First-principles data

Compound; Symmetry; Case; measured; Functional; Result
Sn5Ge3; P-43m, #215; As(Ge), substitution level 1/12; -; DFT (PBEsol); D(E) averaged from about 0.4 eV below to about 0.4 eV above E_F 0.138 states/eV per atom
hcp Ni; P6_3/mmc, #194; -; Ni (phase not stated): band gap = 0 eV (a metal, no gap); revPBE; calculated VBM–CBM gap 0.00 eV